[mBEEF] InPd4Pt2 (1 1 0) (C2/m), 10.7 Å thick (remark: doubtful: it includes the strain energy of another functional's geometry): E_surf = 1.56 J/m²
[CHGNet 0.3.0 (machine-learned potential)] CaMg2AsSb (P3m1), (11-20) surface, 9.0 Å film: E_surf = 0.35 J/m²
[MACE-MPA-0 (machine-learned potential)] Al4LaY5 (1 0 1) (P4/mmm), 10.5 Å thick: E_surf = 1.10 J/m²
[HSE06] Zr3Zn4In2 (C2/m), (010) surface, 8.8 Å film (remark: doubtful: it includes the strain energy of another functional's geometry): E_surf = 1.49 J/m²
[PBEsol] CaPdGa2Ge (I4mm), (100) surface, 6.2 Å film: E_surf = 1.03 J/m²
[HSE12] RbCaCO3F (P-6m2), (11-20) surface, 7.7 Å film (remark: doubtful: it includes the strain energy of another functional's geometry): E_surf = 0.44 J/m²
[r2SCAN+SOC] AgAu4 (1 1 0) (C2/m), 10.3 Å thick (remark: doubtful: it includes the strain energy of another functional's geometry): E_surf = 1.16 J/m²
[vdW-DF3-opt2] Ir3Zn (I4/mmm), (100) surface, 5.7 Å film (remark: doubtful: it includes the strain energy of another functional's geometry): E_surf = 2.77 J/m²